With TASK, we obtain for trigonal LiRhTe$_{2}$ (P$\bar{3}$m1) a computed band-gap energy of 0.0 eV.

Calculations on tetragonal LaTi$_{2}$Ga$_{4}$ (I4/mmm) with GGA-PBEsol yield a lowest zone-centre optic mode frequency (negative when imaginary) of 102.8 cm⁻¹.

Calculations on rhombohedral Ga$_{5}$N$_{3}$Sb$_{2}$ (R3m) with HSE06 yield a V/N of 17 Å3/atom.

With EV93, we obtain for CuCl3 (C2/m) (-1.2% uniaxial strain along [001]) a highest spin magnetic moment among all atomic sites of 0.727 μB.